Calculated properties

1. HfO2, O PKA, monoclinic baddeleyite structure, axes a < b < c, β = 99°, bonded to 4 Hf, 192-atom cell at 0 K, kicked along [1 0.58 -0.25], 31° from pointing at a bonded neighbour, on a line that passes 1.0 Å from the O atom 2.8 Å ahead: r²SCAN molecular dynamics (remark: this method missed its lab check in oxides) Ed (any lasting lattice damage) 34.2 eV, minimum recoil energy to create a vacancy–interstitial pair of either the recoiling atom or another atom 34.2 eV
2. non-crystalline In-Ga oxide of metal composition In:Ga = 1:5, Ga atom (bonded to 4 O; 3.05 Å from the defect) at an O vacancy (charge +2; the missing O was bonded to 1 In and 2 Ga; nearest metals Ga at 2.1 Å, In at 2.3 Å, Ga at 3.1 Å, Ga at 3.5 Å and In at 3.6 Å): LAK on r²SCAN geometries (remark: such values missed their lab check; a learned potential made the glass) NQCC C_Q for Ga-71 -31.8 MHz
3. Ni replacing Si at the (112)[1-10] STGB in C11b MoSi2, one solute atom per 0.82 nm²: RPBE (remark: not checked against measurements) change in Griffith work of interfacial separation per solute atom (Rice-Wang, negative if embrittling), solute at the energetically preferred site on either fracture surface 0.28 eV
4. suspended 6-cation-layer-thick TiO2 membrane cut parallel to the (101) plane of anatase (I41/amd), 2×1 cell, bare, doped with 2 La for Ti and 1 O vacancy per 39 Å² cell, dopants in the middle layers: r²SCAN on r²SCAN+rVV10 geometries (remark: not checked against measurements) solution energy (taking up hexagonal La2O3 and giving off rutile TiO2) 0.443 eV per La, magnitude of the change in the vacuum-level step ΔE_vac due to doping 0.58 eV
5. Ge on Ga's site with added H near the interface of Si3N4 on the polar faces of GaN, 3.2 Å into the GaN from interface 1, the Ga face, (0001), of GaN against Si3N4: DFT (r2SCAN) (remark: one site in one model; the passivant doesn't stay bonded at the defect; not checked against measurements) Eb vs. free H atom (EF = EV of GaN, positive when bound) 2.64 eV, binding energy relative to an isolated H atom with the Fermi level at midgap of GaN (positive = bound) 1.46 eV
6. the aqueous cleavage of the Ga-O bond of GaCl2(H2O)-OGa(OH)2(H2O) (a cluster model of Ga2O3) by HF2⁻, 3 further explicit waters, etchant at 1 mol/L, a path on which the metal first binds the new group: ωB97M-V/SMD//B3LYP-D4 (remark: this method missed its lab check; includes the metal's uptake of water; the metal may hold too few waters; forms with a further bridge, which can be much lower, were left out) electronic energy change on forming the reactant complex from the isolated reactants -87.7 kJ/mol, electronic energy of TS1 (Ga–F bond formation) relative to the isolated reactants -84.5 kJ/mol, electronic energy of INT1 (scissile bond intact, new group other than water bound to the metal) relative to the isolated reactants -120.3 kJ/mol, ZPE-uncorrected electronic energy of TS2 relative to separated reactants, Ga-F forming plus H transfer -86.0 kJ/mol, ΔE_elec (separated reactants → Int2, bond intact, new metal-bound group other than H2O) -127.8 kJ/mol, third-step (Ga–O bond scission) transition-state electronic energy relative to the reactants at infinite separation -103.9 kJ/mol
7. H at an O vacancy near the interface of HfO2/SiO2 on Si(001) (structural model 2), 0.8 Å into the amorphous SiO2 from interface 1, the upper (001) face of Si against SiO2: HISS (remark: one site in one model; the passivant doesn't stay bonded at the defect; its depth differs with its charge; the same calculation in HSE06 missed its lab check) Fermi energy relative to the Si VBM at which charge states +1 and -1 are equally stable 0.80 eV
8. wurtzite AlN with Mg on 8.33% of the cation sites and Si on 8.33% of the cation sites, (0001) film at -1% biaxial strain, one quasi-random Al40Mg4Si4N48 cell, uniform polarization reversal through the layered hexagonal structure: HSE06 on r²SCAN+rVV10 geometries computed Eg (at the transition state) 4.6 eV
9. non-crystalline In-Zn oxide of metal composition In:Zn = 1:5, O atom (neighbours Zn at 1.94 Å (which has 4 O), Zn at 1.96 Å (4 O), Zn at 1.96 Å (4 O), Zn at 2.03 Å (5 O)), defect-free, quenched sample 5, 1 eV broadening, energy scale calibrated to ZnO's measured peak: r²SCAN with half a core hole (remark: not checked against measurements; a learned potential made the glass) O K-edge absorption cross section at the 1st of 3 peaks 1.06 Mb, cross section at the 2nd of 3 maxima in the O K-edge NEXAFS 1.31 Mb, O K-edge absorption cross section at the 3rd of 3 peaks 0.60 Mb
10. N/rutile-GeO2(110) (clean surface), coverage 0.93 per nm²: RPBE-D3//r²SCAN+rVV10 (remark: not checked against measurements; depends on the slab's thickness) adsorption energy E_ads (negative = exothermic) -1.28 eV, energy of adsorption from half an isolated N2 molecule 3.78 eV
11. Ge at the metal/ceramic-type coincidence boundary joining Cu(111) to the Si-terminated (111) face of 3C-SiC, most stable site, one solute atom per 0.72 nm², matched at 13:9 surface cells, rotated by 13.9°, SiC strained by -1.4% and -1.4%: DFT (r2SCAN) (remark: an idealized interface, with no sites tried inside the SiC) closest Ge-Si separation at the solute atom 2.41 Å, closest Ge-Cu separation at the solute atom 2.51 Å, QTAIM charge of the Ge solute -0.31 e, magnetic moment of the Ge solute (Hirshfeld) 0.00 Bohr magnetons, Voronoi polyhedral volume of the Ge solute atom 12.6 Å^3
12. HfB2 (P6/mmm), O trapped at a vacancy of Hf: PBEsol on rescaled r²SCAN geometries (remark: not checked against measurements) log10 of the vacancy concentration per host atom required to trap 50% of the O at 100 °C -27.3, log10 of the vacancy concentration per host atom required to trap 50% of the O at 400 °C -15.7, log10 of the vacancy concentration per host atom required to trap 50% of the O at 800 °C -10.4
13. WS2 (P63/mmc), 2H polytype, in tension along [10-10], other stresses relaxed: rev-vdW-DF2 true stress at 15% elongation 22.4 GPa, true stress at 17.5% elongation 24.3 GPa, true stress at 20% elongation 25.9 GPa, true stress at 22.5% elongation 27.0 GPa, true stress at 25% elongation 27.8 GPa, true stress at 27.5% elongation 28.0 GPa
14. amorphous phase of In-Ga-Zn-O with 1:4:1 cation stoichiometry, H atom (of a hydroxyl; nearest O at 0.966 and 2.35 Å; its O has Zn at 2.01 Å (which has 4 O), In at 2.16 Å (5 O)) at interstitial H (charge -1; as a hydroxyl; nearest metals Zn at 2.7 Å, In at 2.7 Å, In at 3.1 Å, Zn at 3.2 Å and Ga at 3.3 Å): DFT (r2SCAN) (remark: such values missed their lab check, which had only other elements; a learned potential made the glass; metals trap two of the electrons, and in HSE06 such forms are almost never as stable as charge +1) ²H NMR quadrupolar coupling parameter C_Q 0.302 MHz, EFG asymmetry parameter η 0.04
15. MoN (Pnma), O interstitial defect, most stable site, O takes a site of N and pushes that atom out, O next to 6 Mo and 4 N, host N displaced off the lattice sites, O taken from H2O with release of H2: RPBE on rescaled r²SCAN geometries (remark: not checked against measurements; the defect's cell may have distorted, which slightly raises its energy; the lowest interstitial has a host atom off its site, which may take a high barrier to reach; in the undisturbed crystal it would dissolve less, bind to vacancies much more strongly and perhaps move faster) heat of solution without zero-point correction 3.70 eV, ZPE-corrected solution energy (ZPE from r2SCAN) 3.48 eV
16. HfZrO4 (Pc), vacancy of O next to a vacancy of O, on the O site with 2 Hf + 2 Zr neighbours at a mean 2.19 Å and the O site with 2 Hf + 2 Zr neighbours at a mean 2.19 Å, net spin 0 μB at charge 0 and 1 μB at charge -1, in a metastable form at charge 0: HISS + one-dimensional multiphonon theory with HSE06 coupling (remark: one charge is never the lowest (negative U); from an extrapolated curve; such values missed their lab check badly, and real capture can be far faster) direct multiphonon electron capture cross-section at room temperature, charge state 0 5.7e-15 cm²
17. α-cristobalite SiO2(101) with 4.9 Q3 silanols (single Si-OH) per nm², reaction O-Mn(C5H5)* + H2O + H2O → O-Mn(OH)* + CpH + H2O (co-reactant's ligand exchange; following O-H* + MnCp2 → O-Mn(C5H5)* + CpH; the grafted Mn is bonded to one O and one OH of the surface), 1.63 nm² cell: HSE06-D3(BJ)//r²SCAN+rVV10 (remark: not checked against measurements; the reference surface isn't in its lowest form; the reference surface relaxed to a lower form) co-adsorption energy of both molecules before reaction, negative if bound -1.67 eV
18. pristine (100) face of TiN, ordered monolayer of the amine C4H11N (R-NH2 → RNH2*, R = butyl), 3.2 molecules per nm², 2 per cell: rev-vdW-DF2 number of gauche defects in the tails 0 per cell, number of adsorbate–surface bonds averaged over the molecules 1 per molecule, average length of the bonds between the molecule's nitrogen and surface titanium 2.31 Å
19. wurtzite AlN (P63mc), Al-site Cr, charge +1, spin 1, about C3v symmetry, nucleus: Cr with 4 N at 1.86 to 1.89 Å, part of the defect and with the most spin: DD-PBE0 on HSE06 geometries atomic spin population (Voronoi partitioning) 1.991 electrons
20. alpha-Al2O3, defect pair of Al-site Ca and an O vacancy, charge +2, spin 1/2, about C1 symmetry, nucleus: Ca with 8 O at 2.10 to 2.79 Å, part of the defect, 2.78 Å from the atom with the most spin: DD-PBE0 on HSE06 geometries (remark: the isotropic part lacks core polarization) isotropic ⁴³Ca hyperfine coupling a 2.30 MHz, anisotropic ⁴³Ca hyperfine constant b (A∥ = a + 2b) -0.26 MHz
21. hexagonal GaN, Ga-site Li, neutral, 2 unpaired electrons, 1e20 defects/cm³: r²SCAN + T-matrix and Boltzmann transport (remark: this method missed its lab check; leaves out scattering by the defect's spin or reorientation; the change in the bonds probably reaches beyond the atoms calculated; sensitive to a small gap between the defect's levels) phonon thermal conductivity normal to the c-axis at room temperature 91.8 W/m·K, lattice thermal conductivity along the c axis at room temperature 86.9 W/m·K
22. pristine β-Ga2O3(010), reaction Ga* + 3 HCl(g) + 2 NMe3(g) → Ga vacancy holding 3 H + GaCl3(NMe3)2(g) at a top Ga atom (originally bonded to 3 O), 1.37 nm² cell: ωB97M-V//r²SCAN+rVV10 (remark: not checked against measurements; the surface is metastable, as it has a lower form) overall reaction energy, normalized per atom removed -6.33 eV
23. mixed adlayer of H2S, SH and H on sphalerite-structure ZnS(110), formed by adsorbing one molecule per top-layer Zn and dissociating a third of the molecules, gain peak (mostly the less bonded S-H stretch of hydrogen-bonded SH2 bonded to Zn; the higher in wavenumber of 2 such) in the infrared difference spectrum (after less before, reacting groups only, field normal to the surface, 20 cm-1 line width) of the step S-H* + SiMe3(NMe2) → S-SiMe3* + HNMe2, 1.2 nm² cell: r²SCAN+rVV10 (remark: not checked against measurements; the product may have lower forms) IR intensity increase ΔI per cell, as one line of the same peak height 6.3 km/mol
24. bare Pt(111), ordered monolayer of the phosphonic acid C7H9O3P (R-PO(OH)2 → RPO3H* + ½ H2, R = benzyl), 4.28 molecules per nm², 2 per cell: rev-vdW-DF2 (remark: not checked against measurements) energy change per molecule on reaction of the gas with the uncoated surface (negative if energy is released) -1.08 eV, monolayer formation energy per unit area from the uncoated surface and the gas (negative if favourable) -4.6 eV/nm², work function Φ of the uncoated substrate 5.99 eV